{"compound": "CuHg2AlTe4", "space_group": "Pmn21", "system": "at 300 K", "method": "r²SCAN+rVV10", "a-axis κ_ph within one 100 nm crystallite [W/(m K)]": 0.93, "intragrain lattice thermal conductivity along b for a grain size of 100 nm [W/(m K)]": 0.49, "lattice thermal conductivity κ_L of an individual 100 nm crystallite along the c axis [W/(m K)]": 0.58}
{"compound": "tetragonal FeMnSbO6", "space_group": "P42nm", "system": "at 300 K", "method": "r²SCAN+U", "a-axis κ_ph within one 100 nm crystallite [W/(m K)]": 12, "intragrain lattice thermal conductivity along b for a grain size of 100 nm [W/(m K)]": 12, "lattice thermal conductivity κ_L of an individual 100 nm crystallite along the c axis [W/(m K)]": 13}